Computed values

According to DFT (r2SCAN), a neutral vacant Pd site (VPd) in LaO4Pd2 (I4_1/a) (cell size N_atoms = 28) has a mean outward displacement of first-shell atoms from the defect site of 0.238 Å and a max. displacement of host atoms of 0.347 Å.
According to DFT (r2SCAN), neutral Pd on the Zn site (PdZn) (next to 4 Pd and 4 Zn) in PdTiZn2 (F-43m) (cell size N_atoms = 32) has a mean outward displacement of first-shell atoms from the defect site of 0.050 Å and a max. displacement of host atoms of 0.111 Å.
At the DFT (r2SCAN) level, neutral Pd on the W site (PdW) in MgPd6W (P4/mmm) (cell size N_atoms = 32) shows a mean outward displacement of first-shell atoms from the defect site of 0.048 Å and a max. displacement of host atoms of 0.058 Å.
According to DFT (r2SCAN), neutral Ni on the Mo site (NiMo) (6-fold site) in Mo9NiSi6 (C2) (cell size N_atoms = 32) has a mean outward displacement of first-shell atoms from the defect site of -0.127 Å and a max. displacement of host atoms of 0.185 Å.
According to DFT (r2SCAN), a neutral vacant Zn site (VZn) in Ca2Ga2LaZn2 (R-3m) (cell size N_atoms = 28) has a mean outward displacement of first-shell atoms from the defect site of 0.075 Å and a max. displacement of host atoms of 0.145 Å.
At the DFT (r2SCAN) level, a neutral Ru vacancy (site 3 of 3) in Zr4Ru5Ga (P4/mmm) (40-atom cell) shows a mean outward displacement of first-shell atoms from the defect site of -0.004 Å and a max. displacement of host atoms of 0.115 Å.
At the DFT (r2SCAN) level, a neutral vacant Ni site (VNi) in GaNiSn (F-43m) (cell size N_atoms = 24) shows a mean outward displacement of first-shell atoms from the defect site of -0.019 Å and a max. displacement of host atoms of 0.117 Å.
At the DFT (r2SCAN) level, a neutral W vacancy in WRu4Al3 (I4/mmm) (32-atom cell) shows a mean outward displacement of first-shell atoms from the defect site of -0.037 Å and a max. displacement of host atoms of 0.090 Å.
At the DFT (r2SCAN) level, neutral La on the Sr site (LaSr) in InLa2NSr (P4/mmm) (cell size N_atoms = 30) shows a mean outward displacement of first-shell atoms from the defect site of -0.120 Å and a max. displacement of host atoms of 0.120 Å.
At the DFT (r2SCAN) level, a neutral vacant Hf site (VHf) in Fe5Hf (F-43m) (cell size N_atoms = 24) shows a mean outward displacement of first-shell atoms from the defect site of 0.004 Å and a max. displacement of host atoms of 0.078 Å.
At the DFT (r2SCAN) level, a neutral vacant Zn site (VZn) in Ga3Mg10Zn3 (P-62m) (cell size N_atoms = 32) shows a mean outward displacement of first-shell atoms from the defect site of 0.012 Å and a max. displacement of host atoms of 0.111 Å.
At the DFT (r2SCAN) level, a neutral Zn-on-Te antisite (site 4 of 4) in Zn5SeTe4 (Cm) (30-atom cell) shows a mean outward displacement of first-shell atoms from the defect site of -0.195 Å and a max. displacement of host atoms of 0.894 Å.
At the DFT (PBEsol) level, a neutral vacant Ni site (VNi) in Fe3NiZr2 (P6_3/mmc) (cell size N_atoms = 36) (remark: doubtful: a label or description may not fit the structure that was computed) shows a mean outward displacement of first-shell atoms from the defect site of -0.007 Å.
At the DFT (r2SCAN) level, neutral Ru on the Mg site (Ru_Mg) in CoMgRuV (F-43m) (cell size N_atoms = 32) shows a mean outward displacement of first-shell atoms from the defect site of -0.029 Å and a max. displacement of host atoms of 0.041 Å.
At the DFT (r2SCAN) level, a neutral vacant O site (VO) in BaO6RuSb (P312) (cell size N_atoms = 27) shows a mean outward displacement of first-shell atoms from the defect site of 0.192 Å and a max. displacement of host atoms of 0.246 Å.
According to DFT (r2SCAN), a neutral vacant Fe site (VFe) (next to 6 Fe and 2 Pt) in Fe7Pt (Im-3m) (cell size N_atoms = 32) has a mean outward displacement of first-shell atoms from the defect site of -0.071 Å and a max. displacement of host atoms of 0.076 Å.
According to DFT (r2SCAN), neutral Au on the In site (AuIn) (13-fold site) in Ag3AuIn2Ni6 (P3m1) (cell size N_atoms = 36) has a mean outward displacement of first-shell atoms from the defect site of -0.018 Å and a max. displacement of host atoms of 0.085 Å.
At the hybrid DFT (HSE06) level, a neutral As-on-Al antisite (site 2 of 7) in Al7P4As3 (Cm) (42-atom cell) shows a mean outward displacement of first-shell atoms from the defect site of 0.131 Å and a max. displacement of host atoms of 0.152 Å.
At the DFT (r2SCAN) level, neutral Zn on the Rh site (ZnRh) in CoRhTaZn (I-4m2) (cell size N_atoms = 32) shows a mean outward displacement of first-shell atoms from the defect site of -0.003 Å and a max. displacement of host atoms of 0.047 Å.
At the DFT (r2SCAN) level, neutral As on the Ga site (AsGa) (site 1 of 3) in Al4As8Ga3In (Pm) (cell size N_atoms = 32) shows a mean outward displacement of first-shell atoms from the defect site of 0.124 Å and a max. displacement of host atoms of 0.163 Å.
At the DFT (r2SCAN) level, a neutral Ge-on-Au antisite (site 4 of 7) in Au14CuGe (Amm2) (32-atom cell) shows a mean outward displacement of first-shell atoms from the defect site of -0.009 Å and a max. displacement of host atoms of 0.083 Å.
At the DFT (PBEsol) level, a neutral vacant Pd site (VPd) (site 3 of 3) in Fe4Pd3Pt (Pmma) (cell size N_atoms = 32) shows a mean outward displacement of first-shell atoms from the defect site of -0.038 Å and a max. displacement of host atoms of 0.063 Å.
At the DFT (r2SCAN) level, neutral vanadium on the W site (site 3 of 3) in CN4V2W3 (P3m1) (cell size N_atoms = 40) shows a mean outward displacement of first-shell atoms from the defect site of -0.022 Å and a max. displacement of host atoms of 0.043 Å.
At the r2SCAN+D3(BJ) level, a neutral S-on-Se antisite (site 2 of 9) in Ta4MoSSe9 (R3m) (45-atom cell) shows a mean outward displacement of first-shell atoms from the defect site of -0.042 Å and a max. displacement of host atoms of 0.046 Å.
According to DFT (r2SCAN), a neutral vacant Br site (VBr) in BrNaO2 (P2_1/c) (cell size N_atoms = 32) has a mean outward displacement of first-shell atoms from the defect site of 1.136 Å and a max. displacement of host atoms of 1.289 Å.
At the DFT (r2SCAN) level, neutral Mo on the Ir site (MoIr) (next to 12 Ir) in Ir7Mo (Fm-3m) (cell size N_atoms = 32) shows a mean outward displacement of first-shell atoms from the defect site of -0.011 Å and a max. displacement of host atoms of 0.011 Å.
At the r2SCAN+D3(BJ) level, neutral S on the Pt site (SPt) (site 1 of 5) in Pt5SSe8Te (P3m1) (cell size N_atoms = 45) shows a mean outward displacement of first-shell atoms from the defect site of 0.081 Å and a max. displacement of host atoms of 0.100 Å.
According to DFT (r2SCAN), neutral Ir on the Ta site (IrTa) in Co6IrTa (P4/mmm) (cell size N_atoms = 32) has a mean outward displacement of first-shell atoms from the defect site of -0.035 Å and a max. displacement of host atoms of 0.056 Å.
According to DFT (r2SCAN), a neutral vacant Zn site (VZn) (3-fold site) in Pt4Sr3Zn4 (Immm) (cell size N_atoms = 33) has a mean outward displacement of first-shell atoms from the defect site of 0.171 Å and a max. displacement of host atoms of 0.244 Å.
According to DFT (r2SCAN), neutral Al on the Hf site (AlHf) in Al3Hf2Zr2 (Cmmm) (cell size N_atoms = 28) has a mean outward displacement of first-shell atoms from the defect site of -0.001 Å and a max. displacement of host atoms of 0.075 Å.
According to DFT (r2SCAN), a neutral vacant Nb site (VNb) (next to 12 Co, 1 Mo and 3 Nb) in Co8MoNb3 (P3m1) (cell size N_atoms = 36) has a mean outward displacement of first-shell atoms from the defect site of -0.046 Å and a max. displacement of host atoms of 0.197 Å.
According to DFT (r2SCAN), a neutral vacant vanadium site (Va_V) (next to 4 Mo and 4 V) in MoV3 (Fm-3m) (cell size N_atoms = 32) has a mean outward displacement of first-shell atoms from the defect site of -0.111 Å and a max. displacement of host atoms of 0.117 Å.